Computed values

rev-vdW-DF2 predicts that SbBPAs in Pmm2 has a near-Fermi-level density of states (DOS, window half-width ≈ 0.2 eV) of 0.216 states/eV per atom and an average Fermi velocity of 7.594 10⁵ m/s.
GGA-PBEsol predicts that LiFeI4 in I-4 (remark: not the ground state) has a Debye temperature (elastic) of 90.98 K.
r2SCAN+rVV10 predicts that TaPdSi in P-62m (on the lattice of ZrPdSi) has a near-Fermi-level density of states (DOS, window half-width ≈ 0.2 eV) of 0.814 states/eV per atom.
r²SCAN predicts that Ti2AlC in R-3m (-0.5% biaxial strain in the (11-20) plane) (remark: without LO-TO splitting) has a maximum zone-center phonon frequency (no LO-TO splitting) of 659 cm^-1.